Nb-Rh-Ni compound Nb₂Rh₃Ni₃ (space group Pmmm)
functional: DFT-PBEsol
density of states within about 0.4 eV of the Fermi energy: 0.624 states/eV per atom

Rh-Al compound Rh₂Al₅ (space group P6₃/mmc), Zn(Rh) (12-fold site), on 1 of 8 sublattice sites
functional: DFT (LDA)
remark: doubtful: it includes the strain energy of another functional's geometry
energy of substitution: 3.3 eV

Bi₂AsTe (space group R3̄m)
functional: PET-OMat-S (machine-learned potential)
softest optical mode frequency at q = 0 (negative if unstable): 45.77 cm⁻¹

Ti3MoGa2 (space group P4/mmm), (110) surface, 9.0 Å film
functional: DFT-r2SCAN
theoretical energy band gap: 0.0 eV